Simulation summary

| Formula | Space group | Functional | Result |
|---|---|---|---|
| Tb6Ni2Ga | Immm | DFT (r2SCAN) | unscreened plasma energy of free electrons 1.95 eV; least unscreened plasma energy over polarisations 1.57 eV; lowest plasmon 13.08 eV; plasmonic quality −ε1/ε2 at 633 nm 0.20; sunlight absorbed by an opaque piece 41 %; daylight through a 10 nm film 26 % |
| Ti4InGaN2 | P-6m2 | DFT (r2SCAN) | unscreened plasma energy of free electrons 3.26 eV; least unscreened plasma energy over polarisations 2.48 eV; lowest plasmon 14.77 eV; sunlight absorbed by an opaque piece 46 %; daylight through a 10 nm film 20 %; width of hyperbolic range 0.00 eV |
| Mn4Co2GeSi | P-4m2 | DFT (r2SCAN) | unscreened plasma energy of free electrons 2.27 eV; lowest plasmon 18.62 eV; sunlight absorbed by an opaque piece 44 %; daylight through a 10 nm film 17 %; width of hyperbolic range 0.00 eV; mean interband ε2 from 800 to 2500 nm 32 |
| SrCa2Pt9 | R-3m | DFT (r2SCAN) | unscreened plasma energy of free electrons 3.60 eV; least unscreened plasma energy over polarisations 2.32 eV; plasmonic quality −ε1/ε2 at 633 nm 0.39; sunlight absorbed by an opaque piece 35 %; daylight through a 10 nm film 21 %; width of hyperbolic range 0.00 eV |
| ordered Ta2In0.5Al0.5C | P-6m2 | DFT (r2SCAN) | unscreened plasma energy of free electrons 4.70 eV; least unscreened plasma energy over polarisations 2.43 eV; lowest plasmon 19.63 eV; sunlight absorbed by an opaque piece 47 %; daylight through a 10 nm film 32 %; width of hyperbolic range 0.06 eV |
| CaPdGaGe2 | I4mm | DFT (r2SCAN) | unscreened plasma energy of free electrons 4.73 eV; least unscreened plasma energy over polarisations 4.54 eV; lowest plasmon 14.48 eV; plasmonic quality −ε1/ε2 at 633 nm 1.1; sunlight absorbed by an opaque piece 32 %; daylight through a 10 nm film 40 % |
| La4PdPTe2 | P2/m | r²SCAN+rVV10 | unscreened plasma energy of free electrons 2.00 eV; least unscreened plasma energy over polarisations 1.44 eV; lowest plasmon 11.16 eV; sunlight absorbed by an opaque piece 63 %; daylight through a 10 nm film 48 %; width of hyperbolic range 0.00 eV |
| LaCu2InSn | P4/nmm | DFT (r2SCAN) | unscreened plasma energy of free electrons 4.88 eV; least unscreened plasma energy over polarisations 4.33 eV; lowest plasmon 12.76 eV; sunlight absorbed by an opaque piece 43 %; daylight through a 10 nm film 30 %; width of hyperbolic range 0.00 eV |